According to r2SCAN, α-rhombohedral B (+0.75% uniaxial strain parallel to [11̄00]) has an avg. transverse strain ε_T of -0.104 %. At the PBEsol level, Sn₂HfSiO₈ (R3m) (with the lattice vectors of Sn₂GeSiO₈) shows a computed minimum direct band gap of 3.159 eV. According to LDA, a 2D sheet of SnO (in-plane strain: +0.5%, biaxial) has an EA of 3.31 eV. According to PBE+U, K₂NiGeO₄ (Pc) has a cell parameter a of 5.478 angstrom, a unit-cell edge length b of 5.497 angstrom, a lattice constant c of 10.05 angstrom and a lattice angle β of the conventional cell of 123.0 °. According to PBE, Mg2Sn2Se3Te3 (Cm) has an enthalpy of formation of -0.50 eV/atom. According to AM05, GeHfO2S (P4/mmm) (remark: doubtful) has a m_h* (harmonic average over directions) of 1.827 m_e. At the r2SCAN+SOC level, TaVN₂ (P6̄m2) ((0001)-plane biaxial strain: +2%) shows a density of states within about 0.2 eV of the Fermi energy of 0.071 states/eV per atom. According to SevenNet-l3i5 (machine-learned potential), BiRuO₃ (R3c) (-0.75% uniaxial strain parallel to [0001]) has a V/N of 12.8 Å^3/atom.